AuSn₂In₂ (C222, #21), As atom occupying an In lattice site (As_In) (site 2 of 2), 8.33% As substitution by DFT-LDA => density of states within about 0.4 eV of the Fermi level 0.419 states/eV per atom
face-centered cubic iridium by DFT (PBE) => density of states within about 0.4 eV of the Fermi level 0.866 states/eV per atom
Si₄GeC₃ (P4̄3m, #215) by PW91 (remark: doubtful) => density of states within about 0.4 eV of the Fermi level 0.114 states/eV per atom
TiSnSe2S2, sheet by revPBE => density of states within about 0.4 eV of the Fermi level 0.251 states/eV per atom
ZrSi2-type hafnium disilicide, Zr atom occupying a Hf lattice site (Zr_Hf), 25% Zr substitution by DFT (PBEsol) => density of states within about 0.4 eV of the Fermi level 0.248 states/eV per atom
Pd₂Si (dipalladium silicide) (I4/mmm, #139), at a (001) biaxial strain of +1.5% by LAK => density of states within about 0.4 eV of the Fermi level 0.404 states/eV per atom
HfB₂ (hafnium diboride) (Cmmm, #65) by DFT (PBE) => density of states within about 0.4 eV of the Fermi level 0.093 states/eV per atom, Drude plasma energy (mean over directions) 4.673 eV, resistivity times mean free path, ρλ (mean over directions) 21.88 10⁻¹⁶ Ω m²
Hf2InC MAX phase (P63/mmc), neutral C interstitial, 32-atom cell by r2SCAN meta-GGA => density of states within about 0.4 eV of the Fermi level 0.346 states/eV per atom
SnGe (F-43m) by DFT (PBEsol) => density of states within about 0.4 eV of the Fermi level 0.064 states/eV per atom, shear modulus (Hill average) 30.83 GPa, Young's modulus (Hill average) 77.51 GPa, elastic constant C11 83.00 GPa, elastic constant C12 38.26 GPa, elastic constant C44 38.22 GPa
YbScSi₂ (Amm2, #38), Ga atom occupying a Si lattice site (Ga_Si) (8-fold site), (100) biaxial strain ε_∥ = +0.75% (ordered-cell indexing), 25% Ga by DFT (PBE) (remark: doubtful) => density of states within about 0.4 eV of the Fermi level 0.629 states/eV per atom
cubic Laves phase HfNi₂, Ir atom occupying a Ni lattice site (Ir_Ni), 1/16 substitution by DFT (PBE) => density of states within about 0.4 eV of the Fermi level 0.782 states/eV per atom
Au2Cu2In3Sn (P3m1), Ni substituting for Au (next to 2 Cu, 3 In and 3 Sn), 12.5% Ni by DFT (PBE) => density of states within about 0.4 eV of the Fermi level 0.382 states/eV per atom